Crystal, Space group, Method, Average C Bader charge [e], Average H Bader charge [e], Average O Bader charge [e], Average N Bader charge [e], Average S Bader charge [e]
C16H15NOS, Cc, r2SCAN+rVV10, 0.09, 0.05, -1.25, -1.26, 0.26